First-principles data

At the PBE+D3(BJ) level, PtSSe (space group P-1, #2) (P-1-type order, 54% pairs of dissimilar atoms) shows a calculated energy gap of 0.00 eV. At the DFT (PBEsol) level, LiInTe2 (space group P3m1) (+2.25% biaxial strain in the (0001) plane) shows an E_strain of 5.886 meV per atom and an average in-plane normal stress (+ tensile, − compressive) of 1.273 GPa. According to DFT (PBE), Ti7CN6 (space group R-3m, #166) (uniaxial [0001] strain of +1.2%) has an average transverse strain of -0.290 %. According to PET-OMAD-S (machine-learned potential), rutile RuO2 (ε_biax = -1% in the (001) plane) has an E_strain of 2.700 meV per atom and an average in-plane normal stress (+ tensile, − compressive) of -4.276 GPa.